Simulation summary

## Zn4Ni2Sr3 (C2/m, no. 12)
r2SCAN results
second-order elastic constant C11: 57.8 GPa
second-order elastic constant C12: 32.0 GPa
second-order elastic constant C13: 30.8 GPa
second-order elastic constant C22: 65.1 GPa
second-order elastic constant C23: 39.1 GPa
second-order elastic constant C33: 62.3 GPa

## Al2VO7B2 (R32, no. 155)
r2SCAN+U results
second-order elastic constant C11: 230 GPa
second-order elastic constant C12: 75.6 GPa
second-order elastic constant C13: 64.6 GPa
second-order elastic constant C33: 203 GPa
second-order elastic constant C44: 23.2 GPa
second-order elastic constant C14: 9.9 GPa

## TiCoCu (Cmcm)
r2SCAN results
second-order elastic constant C44: 38.1 GPa
second-order elastic constant C55: 97.2 GPa
second-order elastic constant C66: 103 GPa

## Sn6Co4Ca (I-42m, no. 121)
r2SCAN results
second-order elastic constant C11: 203 GPa
second-order elastic constant C12: 45.3 GPa
second-order elastic constant C13: 64.0 GPa
second-order elastic constant C33: 213 GPa
second-order elastic constant C44: 68.3 GPa
second-order elastic constant C66: 34.0 GPa

## Pt4RhRu (P4/mmm, no. 123)
r2SCAN results
second-order elastic constant C11: 440 GPa
second-order elastic constant C12: 170 GPa
second-order elastic constant C13: 215 GPa
second-order elastic constant C33: 381 GPa
second-order elastic constant C44: 123 GPa
second-order elastic constant C66: 101 GPa

## Zn3Mg9Ba (C2/m, no. 12)
r2SCAN results
second-order elastic constant C11: 87.4 GPa
second-order elastic constant C12: 16.4 GPa
second-order elastic constant C13: 16.8 GPa
second-order elastic constant C22: 77.1 GPa
second-order elastic constant C23: 25.3 GPa
second-order elastic constant C33: 83.9 GPa

## Mo2DyKO8 (Pbcn, no. 60)
r2SCAN results
second-order elastic constant C11: 108 GPa
second-order elastic constant C12: 21.2 GPa
second-order elastic constant C13: 29.2 GPa
second-order elastic constant C22: 33.5 GPa
second-order elastic constant C23: 24.6 GPa
second-order elastic constant C33: 73.7 GPa

## Ga4Mg7Sr3 (C2/m, no. 12)
r2SCAN results
second-order elastic constant C46: -0.5 GPa

## Cr2Sm2C3 (C2/m, no. 12)
r2SCAN results
second-order elastic constant C44: 43.5 GPa
second-order elastic constant C55: 79.6 GPa
second-order elastic constant C66: 87.7 GPa
second-order elastic constant C15: -27.0 GPa
second-order elastic constant C25: 13.6 GPa
second-order elastic constant C35: 27.1 GPa

## BiTe2 (C2/m, no. 12)
r2SCAN+rVV10 results
second-order elastic constant C11: 69.6 GPa
second-order elastic constant C12: 27.7 GPa
second-order elastic constant C13: 13.8 GPa
second-order elastic constant C22: 54.4 GPa
second-order elastic constant C23: 8.8 GPa
second-order elastic constant C33: 26.4 GPa

## CrZrB2 (Amm2, no. 38)
r2SCAN results
second-order elastic constant C11: 520 GPa
second-order elastic constant C12: 80.6 GPa
second-order elastic constant C13: 124 GPa
second-order elastic constant C22: 418 GPa
second-order elastic constant C23: 154 GPa
second-order elastic constant C33: 332 GPa

## MoW8Nb2 (C2/m, no. 12)
r2SCAN results
second-order elastic constant C46: 0.7 GPa